DFT results

Crystal  Space group  Theory  Formation energy [eV per atom]
rhombohedral KCu3O2  R3m, No. 160  r²SCAN  -0.74
tetragonal LaMnSb2  P4/nmm, No. 129  r²SCAN  -0.86